Task: estimate the DFT (PBEsol) result for the band of the antisymmetric C-H stretch of CH3 bonded to Si (6 modes per cell) at the reacting site before the step O-SiMe3* + AlMe2(OiPr) → O-AlMe(OiPr)* + SiMe4 (earlier: SiMe3(NMe2) binds at O-H and loses NMe2 as HNMe2) on α-cristobalite SiO2(101) with 4.9 single silanols per nm² (1.6 nm² cell) (remark: not checked against measurements; rough, from few k-points).
Answer: infrared intensity per cell, sum of the two in-plane polarizations 15 km/mol